Simulation summary

| Formula | Space group | Case | Method | Remark | Energy of formation [eV per atom] |
|---|---|---|---|---|---|
| HfZrS4 | P2/m, no. 10 | nanosheet, layer number N = 1 | DFT-LDA | doubtful: it includes the strain energy of another functional's geometry | -1.65 |
| Y2Al4InGaN8 | C2/m, no. 12 | - | r²SCAN | doubtful: it includes the strain energy of another functional's geometry | -1.07 |